Calculated properties

compound, system, theory, remark, minimum Zn–O bond length [Å], longest Zn-O bond distance [Å], bond length between surface Zn and adsorbate N [Å]
hydroxylated w-ZnO(0001) with a bridging OH coverage of 5.6 nm⁻², "surface Zn atom (bonded to 3 O, and to N of the adsorbate; 1.1 Å below the adsorbate-free surface's top heavy atom) beside the adsorbed product of the step O-Sn(NMe2)3* + H2O → O-Sn(NMe2)2(OH)* + HNMe2 (earlier: Sn(NMe2)4 binds at O-H and loses NMe2 as HNMe2), 0.92 nm⁻² coverage", r2SCAN+rVV10, the slab has an unscreened polarization field; the product may have lower forms, 1.99, 2.04, 2.04